With ωB97M-V//ωB97X-D3(BJ), we obtain for the gas-phase dissociative ionization e⁻ + CF2I2 → CFI2⁺ + F + 2 e⁻ an E$_{th}$ (thermochemical, 0 K) of 12.43 eV.

Calculations on the gas-phase dissociative ionization e⁻ + PH2(OtBu) → PH(OtBu)⁺ + H + 2 e⁻ with B2GP-PLYP-D3(BJ)//ωB97X-D3(BJ) (remark: not checked against measurements) yield an E$_{th}$ (thermochemical, 0 K) of 10.47 eV.

With PBE0-D3(BJ)//ωB97X-D3(BJ), we obtain for the gas-phase dissociative electron attachment e⁻ + SiMe2(nPr) → SiMe2⁻ + nPr (remark: not checked against measurements) an E$_{th}$ (thermochemical, 0 K) of 2.09 eV.

With B2GP-PLYP-D3(BJ)//ωB97X-D3(BJ), we obtain for the gas-phase dissociative electron attachment e⁻ + Se(OH)(OMe) → Se(OH)⁻ + OCH3 (remark: not checked against measurements) an E$_{th}$ (thermochemical, 0 K) of 0.71 eV.

Calculations on the gas-phase ion-pair dissociation e⁻ + CH$_{2}$FCHF$_{2}$ → CHF$_{2}$CH$_{2}$⁺ (rearranged) + F⁻ + e⁻ (parent molecule: 1,1,2-trifluoroethane) with CCSD(T)//ωB97X-D3(BJ) (remark: not checked against measurements) yield an E$_{th}$ (thermochemical, 0 K) of 9.00 eV.

With CCSD(T)//ωB97X-D3(BJ), we obtain for the gas-phase dissociative electron attachment e⁻ + SnH3Et → SnH2Et⁻ + H (remark: not checked against measurements) an E$_{th}$ (thermochemical, 0 K) of 1.44 eV.

With PBE0-D3(BJ)//ωB97X-D3(BJ), we obtain for the gas-phase dissociative electron attachment e⁻ + InMe(CF3) → InMe + CF3⁻ (remark: not checked against measurements) an E$_{th}$ (thermochemical, 0 K) of -0.36 eV.

Calculations on the gas-phase dissociative electron attachment e⁻ + As(vinyl)3 → As(vinyl)2 + C2H3⁻ with B2GP-PLYP-D3(BJ)//ωB97X-D3(BJ) (remark: not checked against measurements) yield an E$_{th}$ (thermochemical, 0 K) of 2.30 eV.

Calculations on electron-impact ion-pair formation of Sb⁺ and Cl⁻ from gas-phase SbCl with CCSD(T)//ωB97X-D3(BJ) (remark: not checked against measurements; an atom's spin-orbit lowering may be too small) yield an E$_{th}$ (thermochemical, 0 K) of 8.17 eV.

Calculations on the gas-phase dissociative ionization e⁻ + ICl2 → ICl + Cl⁺ + 2 e⁻ with B2GP-PLYP-D3(BJ)//ωB97X-D3(BJ) (remark: not checked against measurements) yield an E$_{th}$ (thermochemical, 0 K) of 13.74 eV.

Calculations on the gas-phase dipolar dissociation e⁻ + Ru(CO)$_{3}$(N$_{2}$) → Ru(CO)$_{2}$(N$_{2}$)⁻ + CO⁺ + e⁻ with PBE0-D3(BJ)//ωB97X-D3(BJ) (remark: not checked against measurements) yield an E$_{th}$ (thermochemical, 0 K) of 14.20 eV.

Calculations on the gas-phase dissociative electron attachment e⁻ + CHF2OCH3 → CH3OCF2 + H⁻ (parent molecule: difluoromethyl methyl ether) with PBE0-D3(BJ)//ωB97X-D3(BJ) (remark: not checked against measurements) yield an E$_{th}$ (thermochemical, 0 K) of 3.61 eV.

With r2SCAN-D4//ωB97X-D3(BJ), we obtain for the gas-phase ion-pair formation e⁻ + SnCl2(NMe3) → SnCl2⁻ + NMe3⁺ + e⁻ (remark: not checked against measurements) an E$_{th}$ (thermochemical, 0 K) of 6.97 eV.

With ωB97M-V//ωB97X-D3(BJ), we obtain for the gas-phase dissociative electron attachment e⁻ + Se(NH2)(NEtMe) → Se(NEtMe)⁻ + NH2 (remark: not checked against measurements) an E$_{th}$ (thermochemical, 0 K) of 0.76 eV.

Calculations on the gas-phase dissociative electron attachment e⁻ + GeCl2(OtBu) → GeCl2 + OtBu⁻ with ωB97M-V//ωB97X-D3(BJ) (remark: not checked against measurements) yield an E$_{th}$ (thermochemical, 0 K) of -0.08 eV.

Calculations on the gas-phase dissociative ionization e⁻ + Ir(allyl)(CO)3 → Ir(CO)3⁺ + allyl + 2 e⁻ with B2GP-PLYP-D3(BJ)//ωB97X-D3(BJ) (remark: not checked against measurements) yield an E$_{th}$ (thermochemical, 0 K) of 10.80 eV.

With CCSD(T)//ωB97X-D3(BJ), we obtain for the gas-phase ion-pair dissociation e⁻ + HNSi → SiN⁺ + H⁻ + e⁻ (parent molecule: iminosilylene) (remark: not checked against measurements) an E$_{th}$ (thermochemical, 0 K) of 14.77 eV.

With PBE0-D3(BJ)//ωB97X-D3(BJ), we obtain for the CFBrI + Cl⁻ channel of DEA to gaseous CFClBrI (remark: not checked against measurements) an E$_{th}$ (thermochemical, 0 K) of -0.46 eV.

Calculations on the gas-phase ion-pair dissociation e⁻ + MoCl$_{3}$Br$_{2}$ → MoCl$_{2}$Br$_{2}$⁺ + Cl⁻ + e⁻ with r2SCAN-D4//ωB97X-D3(BJ) (remark: not checked against measurements) yield an E$_{th}$ (thermochemical, 0 K) of 6.88 eV.

Calculations on the gas-phase dissociative ionization e⁻ + In(NEtMe)3 → In(NEtMe)2⁺ + NEtMe + 2 e⁻ with r2SCAN-D4//ωB97X-D3(BJ) (remark: not checked against measurements) yield an E$_{th}$ (thermochemical, 0 K) of 8.07 eV.

With CCSD(T)//ωB97X-D3(BJ), we obtain for the gas-phase ion-pair formation e⁻ + AsHMe2 → AsMe2⁺ + H⁻ + e⁻ (remark: not checked against measurements) an E$_{th}$ (thermochemical, 0 K) of 10.20 eV.

Calculations on the BeI + I⁻ channel of DEA to gaseous BeI$_{2}$ with ωB97M-V//ωB97X-D3(BJ) (remark: not checked against measurements) yield an E$_{th}$ (thermochemical, 0 K) of 1.10 eV.

With PBE0-D3(BJ)//ωB97X-D3(BJ), we obtain for the gas-phase ion-pair formation e⁻ + InHEt2 → InHEt⁺ + C2H5⁻ + e⁻ (remark: not checked against measurements) an E$_{th}$ (thermochemical, 0 K) of 8.84 eV.

Calculations on the gas-phase dissociative ionization e⁻ + Sn(OH)(Me-amd) → Sn(Me-amd) + OH⁺ + 2 e⁻ (Me-amd: N,N'-dimethylacetamidinato) with r2SCAN-D4//ωB97X-D3(BJ) (remark: not checked against measurements) yield an E$_{th}$ (thermochemical, 0 K) of 16.82 eV.

With PBE0-D3(BJ)//ωB97X-D3(BJ), we obtain for the gas-phase dissociative ionization e⁻ + MoCl(OEt) → MoCl⁺ + OEt + 2 e⁻ (remark: not checked against measurements; a structure keeps a stray imaginary mode) an E$_{th}$ (thermochemical, 0 K) of 11.55 eV.

With B2GP-PLYP-D3(BJ)//ωB97X-D3(BJ), we obtain for the gas-phase dissociative electron attachment e⁻ + PhNHMe → Ph⁻ + NHMe (parent molecule: N-methylaniline) (remark: not checked against measurements) an E$_{th}$ (thermochemical, 0 K) of 3.21 eV.

Calculations on the gas-phase dissociative ionization e⁻ + BMe2(PH3) → BMe2 + PH3⁺ + 2 e⁻ with CCSD(T)//ωB97X-D3(BJ) (remark: not checked against measurements) yield an E$_{th}$ (thermochemical, 0 K) of 10.69 eV.

Calculations on the gas-phase dissociative electron attachment e⁻ + MgHEt → MgEt + H⁻ with ωB97M-V//ωB97X-D3(BJ) (remark: not checked against measurements) yield an E$_{th}$ (thermochemical, 0 K) of 2.24 eV.

With B2GP-PLYP-D3(BJ)//ωB97X-D3(BJ), we obtain for the gas-phase dissociative ionization e⁻ + SiMe(OEt)2 → Si(OEt)2⁺ + CH3 + 2 e⁻ (remark: not checked against measurements) an E$_{th}$ (thermochemical, 0 K) of 9.90 eV.

Calculations on the gas-phase ion-pair formation e⁻ + C2F5COF → C2F5⁺ + FCO⁻ (much stretched) + e⁻ (parent molecule: pentafluoropropionyl fluoride) with B2GP-PLYP-D3(BJ)//ωB97X-D3(BJ) (remark: not checked against measurements) yield an E$_{th}$ (thermochemical, 0 K) of 10.57 eV.

Calculations on the gas-phase dissociative electron attachment e⁻ + ReO3F → ReO2F + O⁻ with ωB97M-V//ωB97X-D3(BJ) (remark: not checked against measurements) yield an E$_{th}$ (thermochemical, 0 K) of 4.18 eV.

Calculations on the reaction RhOBr$_{2}$(g) + e⁻ → RhBr$_{2}$⁻(g) + O(g) with B2GP-PLYP-D3(BJ)//ωB97X-D3(BJ) (remark: not checked against measurements) yield an E$_{th}$ (thermochemical, 0 K) of 0.62 eV.